First-principles data

diamond cubic silicon, vacancy paired with a F interstitial defect (V_{Si}–F_{i}), most stable geometry for each charge state by r2SCAN (remark: the spin is unsure) -> (0/−) level relative to the valence band maximum 0.69 eV, dε(0/-1)/dP, referenced to the VBM 18 meV/GPa, pressure derivative of the (0/-1) level depth below the conduction-band minimum -35 meV/GPa
HfO2 in Pca21, interstitial C by HSE06 (remark: a lower state may be missing; a charge may not be stable; the host's gap may be too narrow; this method missed its lab check) -> (−/2−) level relative to the valence band maximum 3.85 eV, (−/2−) level's depth below the conduction band minimum 2.23 eV
bixbyite indium sesquioxide in Ia-3, B interstitial defect (B_{i}) by DD-RSH-CAM + a hydrogenic model with r2SCAN's band mass (remark: a lower state may be missing; the host's gap may be too wide; this method missed its lab check) -> (3+/2+) level relative to the valence band maximum 3.45 eV, (3+/2+) level's depth below the conduction band minimum 0.23 eV, (2+/+) level relative to the valence band maximum 3.58 eV, (2+/+) level's depth below the conduction band minimum 0.10 eV, (+/0) level relative to the valence band maximum 3.65 eV, (+/0) level's depth below the conduction band minimum 0.03 eV
substitutional defect Sb_In in an unsupported InSe sheet one monolayer thick by dielectric-dependent range-separated hybrid r2SCAN (remark: such values missed their lab check) -> (2+/+) level relative to the valence band maximum 0.72 eV, (2+/+) level's depth below the conduction band minimum 2.46 eV, (+2/+1) charge transition level relative to the vacuum level -6.22 eV, (+/0) level relative to the valence band maximum 1.29 eV, (+/0) level's depth below the conduction band minimum 1.89 eV, (+1/0) charge transition level relative to the vacuum level -5.66 eV
substitutional defect Sb_Ga in an unsupported GaTe sheet one monolayer thick by rev-vdW-DF2 (remark: such values missed their lab check) -> (0/−) level relative to the valence band maximum 1.63 eV, (0/−) level's depth below the conduction band minimum -0.18 eV, (0/-1) charge transition level relative to the vacuum level -3.87 eV, (−/2−) level relative to the valence band maximum 2.07 eV, (−/2−) level's depth below the conduction band minimum -0.62 eV, (-1/-2) charge transition level relative to the vacuum level -3.43 eV
nitrogen incorporated in place of oxygen in the amorphous Ga2O3 network, averaged over sites by r2SCAN (remark: a learned potential made the glass; not checked against measurements, and a related check on crystals missed) -> (+/−) level relative to the valence band maximum 1.05 eV
O-site N in amorphous In-Zn mixed oxide ([In]:[Zn] = 1:1), O site originally coordinated by three Zn at 1.92, 1.96 and 2.04 Å and one In at 2.21 Å by HSE06 (remark: a learned potential made the glass; not checked against measurements, and a related check on crystals missed; one site in one model; includes a lasting rearrangement of the glass) -> (+/−) level relative to the valence band maximum 1.83 eV
HfSiO4 in I41/amd, vacancy of O next to a vacancy of O, in its lowest form at each charge by DD-r2SCAN (remark: its two charges lie on unlike sites or axes; not checked against measurements) -> (4+/2+) level relative to the valence band maximum 4.08 eV, dε(+4/+2)/dP, referenced to the VBM -16 meV/GPa, pressure derivative of the (+4/+2) level depth below the conduction-band minimum 40 meV/GPa
ordered Hf0.5Zr0.5O2 in Pc, Pt at the Hf position (PtHf), net magnetization 1 μB (q = -1), 0 μB (q = -2), metastable geometry for q = -2 by HSE06 -> (−/2−) level relative to the valence band maximum 3.08 eV, (−/2−) level's depth below the conduction band minimum 2.54 eV
ordered Sc0.125Al0.875N in Cm, Fe at the Sc position (FeSc), ordered alloy by HSE06 (remark: less sure for a partly filled d or f shell; the host's gap may be too narrow; this method missed its lab check) -> (+/0) level relative to the valence band maximum 0.68 eV, (+/0) level's depth below the conduction band minimum 4.70 eV, (0/−) level relative to the valence band maximum 3.57 eV, (0/−) level's depth below the conduction band minimum 1.80 eV
Ru_Pt point defect in suspended monolayer 1T-PtSe2 by HSE06 (remark: such values missed their lab check) -> (−/2−) level relative to the valence band maximum 2.34 eV, (−/2−) level's depth below the conduction band minimum -0.37 eV, (-1/-2) charge transition level relative to the vacuum level -3.79 eV
substitutional defect Si_Se in an unsupported 2H-MoSe2 sheet one monolayer thick by dielectric-dependent range-separated hybrid r2SCAN (remark: such values missed their lab check) -> (0/−) level relative to the valence band maximum 1.33 eV, (0/−) level's depth below the conduction band minimum 1.11 eV, (0/-1) charge transition level relative to the vacuum level -4.66 eV
wurtzite zinc(II) oxide in P63mc, F at the O position paired with the Zn vacancy (FO–VZn), most stable geometry for each charge state by HSEsol (remark: not checked against measurements) -> (+/0) level relative to the valence band maximum 0.28 eV, dε(+1/0)/dP, referenced to the VBM -18 meV/GPa, pressure derivative of the (+1/0) level depth below the conduction-band minimum 32 meV/GPa
gold adatom on a free-standing trigonal-prismatic (2H) MoS2 monolayer by HSE06 (remark: such values missed their lab check) -> (+/0) level relative to the valence band maximum 0.74 eV, (+/0) level's depth below the conduction band minimum 1.48 eV, (+1/0) charge transition level relative to the vacuum level -5.63 eV, (0/−) level relative to the valence band maximum 2.28 eV, (0/−) level's depth below the conduction band minimum -0.06 eV, (0/-1) charge transition level relative to the vacuum level -4.10 eV
3C-silicon carbide in F-43m, B interstitial defect (B_{i}) by G₀W₀@r2SCAN + r2SCAN relaxation energies (remark: a lower state may be missing; not converged with the cell's size; not checked against measurements) -> (2+/+) level relative to the valence band maximum 1.73 eV
quartz (silicon dioxide) in P3221, Pb at the Si position (PbSi) by DD-RSH-CAM (remark: spin-orbit coupling matters here, and is left out; a charge may not be stable; the carriers may be the host's own; the host's gap may be too wide) -> (2+/+) level relative to the valence band maximum 0.20 eV, (2+/+) level's depth below the conduction band minimum 10.73 eV